Simulation summary

Formula; Symmetry; System; Method; Remark; Result
ZnV2O4; I4_1/amd; Au_{V} defect, 1 out of 8; DFT-HSE06; not the ground state; "electronic density of states near the Fermi level (within about 0.4 eV) 0.000 states/eV per atom; net spin magnetic moment per cell 12 Bohr magnetons; maximum local spin moment 1.657 Bohr magnetons"
FeRh4 (001); I4/mmm; film 9.2 angstroms in thickness; DFT-PBEsol; not the ground state; workfunction 5.30 eV
Ca2MnIr4P3; P-4m2; -; MS1; not the ground state; "electronic density of states near the Fermi level (within about 0.4 eV) 0.473 states/eV per atom; spin polarization P close to the Fermi level 5.36 %; maximum local spin moment 3.541 Bohr magnetons"
AuCu2Sn3 (10-10); P-3m1; film 3.6 angstroms in thickness; DFT-HSE06; doubtful: it includes the strain energy of another functional's geometry; E_surf 0.61 J m-2
W2Ru3Ir3; Pm; neutral W-on-Ir antisite (site 1 of 3), 32-atom cell, from the pure elements; DFT-r2SCAN; -; defect formation enthalpy ΔHf 1.59 eV
Pb2CdSe3 (10-10); P-3m1; film 10.9 angstroms in thickness; mBEEF; -; VBM depth below vacuum 5.22 eV
CoNi5Cu4 (110); P4/mmm; film 5.2 angstroms in thickness; EAM (force field); -; E_surf 1.73 J m-2
BaCu2Al3; P6/mmm; neutral V_{Cu} defect, supercell size: 36 atoms; DFT-PBEsol; -; electronic density of states near the Fermi level (within about 0.4 eV) 0.408 states/eV per atom
PtCuAl; -; film, in (110) orientation,, thickness of about 8 Å, with substitution of the outermost Cu by Co; r2SCAN+SOC; -; "electronic density of states near the Fermi level (within about 0.2 eV) 0.439 states/eV per atom; maximum local spin moment 2.115 Bohr magnetons; maximum absolute site-resolved orbital moment m_orb 0.065 Bohr magnetons"
WRu2Si; P4/mmm; -; MACE-MPA-0 (machine-learned potential); -; formation energy -0.35 eV atom⁻¹
Cu2CdSiS2Te2; Fmm2; -; DFT-r2SCAN; -; orientationally averaged effective hole mass (harmonic average) 0.503 mₑ
Mg14CuAl; P-6m2; neutral V_{Mg} defect (next to 12 Mg), pure-element reservoirs, 48-atom supercell; MS0; doubtful: it includes the strain energy of another functional's geometry; defect formation enthalpy ΔHf 0.80 eV
IrCo6Ni5 (001); Immm; film 10.4 angstroms in thickness; DFT-r2SCAN; -; magnetization M 1.36 μB per atom
CaRhSb2 (100); P4/nmm; film 6.5 angstroms in thickness; DFT-r2SCAN; -; E_surf 0.86 J m-2
Rb2YScS4 (11-20); P-3m1; film 3.9 angstroms in thickness; BEEF-vdW; -; VBM depth below vacuum 5.37 eV
CdBiS2Cl; C2/m; -; PET-OMAD-S (machine-learned potential); -; frequency of the lowest Γ-point optical mode (negative values denote imaginary frequencies) 36.42 cm^-1
Cd2Hg2SSe3; P3m1; (11-20) surface, 8.6 Å film; DFT-r2SCAN; -; VBM depth below vacuum 5.95 eV
Hf2CoNiSi2; R3m; -; DFT-HSE06; -; "electronic density of states near the Fermi level (within about 0.4 eV) 0.271 states/eV per atom; spin polarization P close to the Fermi level -85.72 %; maximum local spin moment 1.357 Bohr magnetons"
PdTl2F6; Fm-3m; In_{Tl} defect, 1 out of 8; DFT-PBEsol; -; "a 8.524 angstrom; average bond length at the dopant site (12 nearest neighbors) 3.014 angstrom; per-atom volume change ΔV/V0 -0.212 %"
damiaoite (PtIn2); -; Na_{In} defect, 1 out of 16; DFT-HSE06; doubtful; substitutional energy 0.67 eV
ordered Mg0.25Cd0.5Zn0.25O; P2/m; neutral Cd_{Zn} defect, pure-element reservoirs, 32-atom supercell; DFT (LDA); doubtful: it includes the strain energy of another functional's geometry; defect formation enthalpy ΔHf 0.70 eV
MoAl2Cu3; C2; -; EAM (force field); doubtful: it relaxed to a cell whose proportions differ from the given one's by over 8%; bulk modulus K 87 GPa
Cs2PdSb2 (010); Cmcm; film 7.5 angstroms in thickness; DFT-HSE06; -; computed Eg^dir 1.703 eV
Sc5As4S; I4/m; Sb_{As} defect, 1 out of 16; PET-OMat-S (machine-learned potential); -; substitutional energy 1.24 eV
GdSI; Pmmn; sheet, 2 layers; HSE06+D3(BJ); doubtful; conduction-band effective mass 0.55 mₑ
Ti6Sn2O (111); Fm-3m; film 14.3 angstroms in thickness; DFT (LDA); -; workfunction 4.11 eV
BiSeBr; -; As_{Se} defect in a sheet, 1 out of 12; HISS; doubtful; VBM depth below vacuum 6.73 eV
Zr4TaN4 (001); I4/m; film 9.2 angstroms in thickness; DFT-HSE06; doubtful: it includes the strain energy of another functional's geometry; E_surf 1.68 J m-2
Mo2RhCo5; Amm2; Nb_{Mo} defect (site 1 of 2), 1 out of 8; DFT-r2SCAN; doubtful; substitutional energy -0.74 eV
Ag2GeTe3; Cm; neutral Ag_{Ge} defect, pure-element reservoirs, 30-atom supercell; SevenNet-0 (machine-learned potential); -; defect formation enthalpy ΔHf 0.93 eV
V3W3Cr2; Immm; (010) surface, 10.7 Å film; DFT-r2SCAN; -; E_surf 3.25 J m-2
YbPdZn (001); Pnma; film 3.9 angstroms in thickness; DFT-r2SCAN; doubtful: the average over energy may be far from the value at the Fermi level itself, and can even change the other way; electronic density of states near the Fermi level (within about 0.2 eV) 7.698 states/eV per atom